{"formula": "Sr3CaBr8", "sg": "I4/mmm", "xc": "evGW0@PBEsol", "theoretical minimum direct band gap [eV]": 6.014}
{"formula": "AcLuTe3", "sg": "Cmcm", "xc": "HISS", "bulk modulus K [GPa]": 52}
{"formula": "HfTaV2C4", "sg": "Cmmm", "xc": "PBEsol+DMFT", "maximum dynamically screened moment of a d shell in the paramagnetic state [μ_B]": 0.229, "max. instantaneous d moment [μ_B]": 1.772, "quasiparticle mass enhancement factor m*/m_b": 1.213}
{"formula": "tetragonal Pd-Pt-Sn compound Pd2PtSn", "sg": "P4/mmm", "case": "biaxially strained by -4.5% in the (001) plane, cell otherwise fixed", "xc": "r²SCAN", "softest optical mode frequency at q = 0 (negative if unstable) [cm^-1]": 110.5}
{"formula": "rhombohedral zirconium tin telluride (ZrSn3Te8)", "sg": "R-3m", "xc": "r²SCAN+rVV10", "remark": "doubtful: it includes the strain energy of another functional's geometry", "formation energy per atom [eV/atom]": -0.33}
{"formula": "tetragonal FrRbK2OI2", "sg": "I4mm", "xc": "LDA", "theoretical band gap [eV]": 1.11}
{"formula": "trigonal B7AlN8", "sg": "P3m1", "xc": "HSE06", "theoretical minimum direct band gap [eV]": 6.095}
{"formula": "PbZn3S4", "sg": "P-43m", "xc": "WC", "remark": "doubtful: it includes the strain energy of another functional's geometry", "formation energy per atom [eV/atom]": -0.58}
{"formula": "orthorhombic barium zinc bismuth phosphide (Ba2Zn4Bi3P)", "sg": "C222", "xc": "r²SCAN+SOC", "V/N [Å³ per atom]": 26.5}
{"formula": "cubic Ti-Nb-Mo compound TiNb2Mo", "sg": "Fm-3m", "xc": "PET-OMAD-S (machine-learned potential)", "V/N [Å³ per atom]": 16.4}
{"formula": "tetragonal Ta-Hf-Mo-Rh compound TaHfMoRh", "sg": "P4mm", "xc": "PBEsol", "mean density of states in a window of roughly ±0.2 eV centred on E_F [states/eV per atom]": 0.530, "shear modulus (VRH average) [GPa]": 74.59, "Young's modulus (Voigt–Reuss–Hill average) [GPa]": 200.6, "elastic modulus C11 [GPa]": 333.5, "elastic modulus C12 [GPa]": 178.8, "elastic modulus C13 [GPa]": 139.9}
{"formula": "PdIn", "sg": "P63/mmc", "xc": "LDA (VWN)", "mean density of states in a window of roughly ±0.2 eV centred on E_F [states/eV per atom]": 0.368}
{"formula": "trigonal In3NAsSb", "sg": "P3m1", "xc": "HSE12", "mean density of states in a window of roughly ±0.2 eV centred on E_F [states/eV per atom]": 0.133}
{"formula": "monoclinic palladium tin germanide (Pd8SnGe)", "sg": "C2/m", "xc": "optB86b-vdW", "remark": "doubtful: it includes the strain energy of another functional's geometry", "ΔH_mix relative to Pd4Sn (Cmmm) and Pd4Ge (Cmmm) [meV atom⁻¹]": 21.28}
{"formula": "rhombohedral Y2CSe", "sg": "R-3m", "xc": "r²SCAN", "highest Gamma-point phonon wavenumber of the calculated cell [cm^-1]": 448.5}
{"formula": "orthorhombic beryllium zinc oxide (BeZn2O3)", "sg": "Cmc21", "xc": "PET-OMat-S (machine-learned potential)", "V/N [Å³ per atom]": 10.3}